Simulation summary

We ran HSE06 on Cl6KMnNa in C2 (120° magnetic spiral) and found that its net magnetization is 0.01 μB/atom.
We ran r2SCAN on SnTi2W3 in Cmmm and found that its DOS within ~0.2 eV of EF is 0.866 states/eV per atom.
When ordered Ta0.5Nb0.5I3Br in C2 (-0.75% uniaxial deformation along [010]) is calculated with rVV10 (remark: doubtful: the gap is so narrow that the bands may be inverted), the directional harmonic mean hole mass ⟨1/mh*⟩⁻¹ is 0.687 m₀.
When CoMn2Sn3 in Cmmm is calculated with PBEsol+SOC, the net magnetization is 0.81 μB/atom.
We ran PBEsol on ordered CsEuAs0.5Sb0.5 in P4mm and found that its net magnetization is 2.33 μB/atom.
We ran BEEF-vdW on CGe2Os2Y2 in C2/m and found that its V/N is 17.8 Å³ per atom.
When BGaP2Si4 in I-4 is calculated with r2SCAN, the V/N is 17.5 Å³ per atom.
When Hf7Rh6 in R-3m is calculated with MACE-MPA-0 (machine-learned potential), the stiffness matrix element C44 is 32.22 GPa, the ν_VRH is 0.343, the longitudinal sound velocity vl (polycrystalline) is 4.127 km/s, the transverse wave speed cT in a polycrystalline solid is 2.019 km/s and the Debye temperature from elastic constants is 257.9 K.